Calculated properties

Sr4Ca2SSe3Te2 (C2/m) by SevenNet-0 (machine-learned potential) -> polycrystalline shear wave velocity 2.215 km/s, θD from the mean sound velocity 232.2 K
KFeMo2O8 (P-3m1), (10-10) surface, 9.8 Å film by LDA+U -> calculated band gap 0.50 eV
Al3 Cu1 Hf3 Ir2(101̄0) slab (P6̄2m), d_slab = 12.4 Å by GGA-PBEsol -> workfunction 4.21 eV
Ag1 As1 Cu1 O4 (I4̄), Cd_Ag, 1-in-4 replacement by AM05 (remark: doubtful: the moment doesn't fit the electron count, so bands are partly filled on this k-mesh) -> total spin moment per cell 1.571 μB, max. atomic spin moment ms 0.405 μB
Sr2CuO2Br (R-3m), I substituting for Br, 1 in 4 by r²SCAN -> a 4.058 angstrom, c-axis length 28.68 angstrom, ⟨d⟩ from the doped site to its 6 NNs 3.347 angstrom, volumetric strain based on volume per atom 2.058 %
Cs4NiO4 (C2/m) by PBEsol+SOC -> average DOS within approximately ±0.4 eV of the Fermi level 0.650 states/eV per atom, max. atomic spin moment ms 0.862 μB, magnitude of the largest atomic orbital magnetic moment 0.122 μB
Ba3LaO4 (C2/m), (010) surface, 5.7 Å film by HSE -> average DOS within approximately ±0.2 eV of the Fermi level 0.234 states/eV per atom
Ca1 Cl6 Cs1 Mn1 (C2) by r2SCAN+rVV10 -> net magnetization 0.44 Bohr magnetons per atom